Calculated properties

When a BaCF(010) slab (C2/m, monoclinic) (d_slab = 6.5 Å) is calculated with hybrid DFT (HSE06), the surface energy σ is 0.52 J m⁻².
We ran hybrid DFT (HSE06) on Cd substituting for Mg in half-Heusler MgNiSb (F-43m) (1 in 8) and found that its electronic DOS in a window of about ±0.4 eV centered on the Fermi energy is 0.361 states/eV per atom.
We ran DFT-PBEsol on CoSn4 (Ccce) and found that its formation energy is -0.11 eV per atom.
When a neutral Co-on-Ta antisite in TaIrCoAl (P4mm) (32-atom cell) is calculated with DFT (r2SCAN), the average nearest-neighbor outward relaxation at the defect site is -0.069 Å and the maximum atomic displacement in the host lattice is 0.182 Å.